formula, space group, case, functional, remark, result
tetragonal Ti5Pd3, "P4/mmm, no. 123", "neutral antisite Pd on the Ti sublattice (PdTi) (site 3 of 3), 32-site supercell, μ_Ti at the Ti-rich limit", r²SCAN+SOC, -, E_form 1.5 eV
ZnPS3, -, 2D slab, GGA-PBEsol, -, electron affinity 3.4 eV
titanium dioxide, -, "(001) surface slab, about 7 Å thick, with hafnium in place of the outermost titanium", GGA-PBEsol, -, mean nearest-neighbor separation 1.913 Å; thickness between the outermost atoms 6.064 Å; distance from a substituted site to the nearest host atom in the film 1.915 Å
Mg4SnSb, P4/mmm, -, GGA-PBEsol, doubtful, density of states N(E) averaged over approximately E_F ± 0.4 eV 0.381 states/eV per atom
(10-10)-oriented hexagonal BaRh2In surface, "P6_3/mmc, no. 194", 8.0 Å thin film, HISS, -, density of states N(E) averaged over approximately E_F ± 0.2 eV 0.448 states/eV per atom
Al2PAs, Pca21, -, PET-OMat-S (machine-learned potential), without LO-TO splitting, top zone-centre optical mode 407 cm^-1
hexagonal Cu12AlSn3, "P-6m2, no. 187", -, r²SCAN, -, ΔE_f 0.0 eV/atom
tetragonal Al6As5Sb, "P-4m2, no. 115", "As-site Te (TeAs) (site 3 of 3), 1-in-20 replacement", TM, doubtful: it includes the strain energy of another functional's geometry, substitution energy 1.1 eV
monoclinic ScSeS, "C2/m, no. 12", "neutral H in an interstitial position (H_i), 36-atom host supercell, chemical potentials taken from the elemental phases", GGA-PBEsol, -, E_form 0.6 eV
hexagonal Ta8RuAlC6, "P-6m2, no. 187", -, GGA-PBEsol, -, density of states N(E) averaged over approximately E_F ± 0.4 eV 0.354 states/eV per atom; Hill shear modulus 145.8 GPa; Hill-averaged Young's modulus 371.6 GPa; elastic constant C11 501.2 GPa; elastic constant C12 170.1 GPa; elastic constant C13 169.6 GPa
(110)-oriented monoclinic CsBeCl3 surface, "C2/m, no. 12", 7.0 Å thin film, HSE, -, VBM depth below vacuum 7.4 eV
monoclinic Sc4BiAsSe2, "P2/m, no. 10", "neutral Se vacancy (VSe) (site 2 of 2), 32-atom host supercell, chemical potentials taken from the elemental phases", r²SCAN, -, E_form 4.4 eV